Formula & Symmetry & Theory & Density [g/cm³] & Energy above competing phases [meV/atom] & Cohesive energy [eV/atom] & States at Fermi level [per eV per atom] \\
\hline
ScPtAl & P-62m & DFT-r2SCAN & 8.43 & 35 & 5.63 & 0.57 \\